Task: estimate the r2SCAN molecular dynamics result for one impact of a neutral 35 eV Ar atom on reconstructed, unterminated β-Si3N4(0001) slab (impact along the surface normal, aimed at 0.1 Å from the centre of the broadest gap between the top-lying atoms, b = 0.24 Å relative to N 1.7 Å below the top and b = 1.54 Å relative to Si 1.9 Å below the top, slab at 0 K, depths from the host's highest atom, sign negative above it) (remark: one trajectory, not a mean).
Answer: instantaneous penetration depth of the projectile at 48.2 fs 1.45 Å, instantaneous penetration depth of the projectile at 90 fs 1.43 Å, instantaneous penetration depth of the projectile at 162.4 fs 0.32 Å, instantaneous penetration depth of the projectile at 184.4 fs -0.33 Å, instantaneous penetration depth of the projectile at 200.2 fs -0.96 Å and instantaneous penetration depth of the projectile at 229.6 fs -2.24 Å